Calculated properties

Crystal; Space group; Case; Method; Remark; Result
ZrNbMo2S8; P-6m2; -; HSE06+D3(BJ); -; electronic density of states near the Fermi level (within about 0.4 eV) 0.220 states/eV per atom
V12SnAs3; Fm-3; -; r²SCAN; -; electronic density of states near the Fermi level (within about 0.4 eV) 0.842 states/eV per atom
AuZnPd₂Pt₄Mg₈; P2/m; -; GGA-PBEsol; -; electronic density of states near the Fermi level (within about 0.4 eV) 0.345 states/eV per atom
SnNb₃Te₆; P6₃22; -; HSE06; -; electronic density of states near the Fermi level (within about 0.4 eV) 0.386 states/eV per atom
Nb₃TiS₄Se₄; P3m1; -; LDA; -; "electronic density of states near the Fermi level (within about 0.4 eV) 0.655 states/eV per atom; largest local spin magnetic moment μ_spin 0.000 Bohr magnetons"
Ta₅Si₂C₇; R3m; -; r2SCAN+rVV10; -; electronic density of states near the Fermi level (within about 0.4 eV) 0.568 states/eV per atom
HfZnLaAs₃; P2₁/m; -; GGA-PBEsol; -; electronic density of states near the Fermi level (within about 0.4 eV) 0.152 states/eV per atom
Rh₂MnYLa; Imm2; -; r²SCAN; -; "electronic density of states near the Fermi level (within about 0.4 eV) 0.658 states/eV per atom; spin polarization near EF -16.64 %; largest local spin magnetic moment μ_spin 4.011 Bohr magnetons; total-energy difference E − E(ordered Pmmm) -4.291 meV atom⁻¹"
Al₂Zn₂Ti₂Hf; Cm; Cm-ordered, unlike-pair fraction 50%; HSE12s; -; electronic density of states near the Fermi level (within about 0.4 eV) 0.551 states/eV per atom
Se; Cmme; pressure: 4.5 GPa; r2SCAN+rVV10; doubtful: the cell's symmetry or starting geometry may have kept it from a lower structure; electronic density of states near the Fermi level (within about 0.4 eV) 0.529 states/eV per atom
CuGeO₃; P2₁/c; -; vdW-DF2; -; electronic density of states near the Fermi level (within about 0.4 eV) 0.453 states/eV per atom
C4H6Se4; P21/c; -; r2SCAN+rVV10; -; electronic density of states near the Fermi level (within about 0.4 eV) 0.129 states/eV per atom
Al₆RhAgW₄; P-3m1; -; r²SCAN; -; electronic density of states near the Fermi level (within about 0.4 eV) 0.338 states/eV per atom
Cd₇Ir₃; Im-3m; -; GGA-PBEsol; -; electronic density of states near the Fermi level (within about 0.4 eV) 0.503 states/eV per atom
Au2In; Pnma; -; GGA-PBEsol; -; electronic density of states near the Fermi level (within about 0.4 eV) 0.285 states/eV per atom
In₆N₂P₃Sb; Pm; (010) plane strained biaxially by +1%; r2SCAN-L; -; electronic density of states near the Fermi level (within about 0.4 eV) 0.102 states/eV per atom
Ag8Al3Ga3; Pm; Pm order with 42% unlike pairs; r2SCAN+D4+SOC; -; electronic density of states near the Fermi level (within about 0.4 eV) 0.270 states/eV per atom
NbSi₇C₈; P3m1; -; OFR2; -; electronic density of states near the Fermi level (within about 0.4 eV) 0.124 states/eV per atom
GaAlTa₁₆; C2/m; -; GGA-PBEsol; -; electronic density of states near the Fermi level (within about 0.4 eV) 0.942 states/eV per atom
Ir2ZnAl; Pm-3m; -; LDA; doubtful; electronic density of states near the Fermi level (within about 0.4 eV) 0.278 states/eV per atom
Ti2Si2O7; C2/m; -; MS-B86bl; -; "electronic density of states near the Fermi level (within about 0.4 eV) 0.263 states/eV per atom; spin polarization near EF 99.37 %; largest local spin magnetic moment μ_spin 0.892 Bohr magnetons"
Cu₅Co₆Nb; Cmmm; -; HSE06; doubtful: it relaxed to a cell whose proportions differ from the given one's by over 8%; "electronic density of states near the Fermi level (within about 0.4 eV) 0.356 states/eV per atom; spin polarization near EF -20.20 %; largest local spin magnetic moment μ_spin 1.977 Bohr magnetons"
Na4Co3IrTe8; R-3m; -; r2SCAN+rVV10; -; electronic density of states near the Fermi level (within about 0.4 eV) 0.286 states/eV per atom
Nb₃TiSi₂Sn₂; P3m1; -; optB88-vdW; -; electronic density of states near the Fermi level (within about 0.4 eV) 0.534 states/eV per atom
Ni₄Pd₃Pt; Cm; NM calculation; r²SCAN; -; electronic density of states near the Fermi level (within about 0.4 eV) 1.958 states/eV per atom
Au₉MnNb₂; P4/mmm; -; optB86b-vdW; -; "electronic density of states near the Fermi level (within about 0.4 eV) 1.304 states/eV per atom; spin polarization near EF -14.73 %; largest local spin magnetic moment μ_spin 4.069 Bohr magnetons"
Ti2RhNi8; C2/m; on the lattice of V2RhNi8; GGA-PBEsol; -; electronic density of states near the Fermi level (within about 0.4 eV) 1.114 states/eV per atom
TiHf₃Se₇Te; P3m1; -; rev-vdW-DF2; -; electronic density of states near the Fermi level (within about 0.4 eV) 0.232 states/eV per atom
W₃NbSe₆Te₂; P-6m2; +1.6% axial strain in the [1-100] direction; rev-vdW-DF2; -; "electronic density of states near the Fermi level (within about 0.4 eV) 0.262 states/eV per atom; strain energy per atom 1.496 meV atom⁻¹; uniaxial stress (tension positive) 1.441 GPa"
Mo₂Ti; P6₃/mmc; with the lattice vectors of TiCr₂; rMS-RPBEl; -; electronic density of states near the Fermi level (within about 0.4 eV) 0.680 states/eV per atom
ZnAl₃Au₂; Pn-3m; -; HSE12s; doubtful; electronic density of states near the Fermi level (within about 0.4 eV) 0.319 states/eV per atom
GaSb; Pa-3; -; GGA-PBEsol; -; electronic density of states near the Fermi level (within about 0.4 eV) 0.204 states/eV per atom